Pca2₁ ZrO2 with 3.12% Ca on cation sites, compensated by vacancies on 1.56% of O sites (film orientation (001), biaxial strain -1%, one Zr31CaO63 SQS, switching path: uniform, polar ↔ spacer layer swap) was studied in r²SCAN+rVV10, where its average anion displacement relative to the cations equals 0.551 Å and its effective charge per anion over the polarization reversal path equals -2.02 e.
Pca2₁ ZrO2 with 12.5% Sc on cation sites, compensated by vacancies on 3.12% of O sites (unstressed, one Zr28Sc4O62 SQS, uniform polarization inversion, polar → tetragonal → reversed polar) was studied in r²SCAN+rVV10 (remark: the polar phase is strongly distorted), where its average anion displacement relative to the cations equals 0.434 Å and its effective charge per anion over the polarization reversal path equals -1.98 e.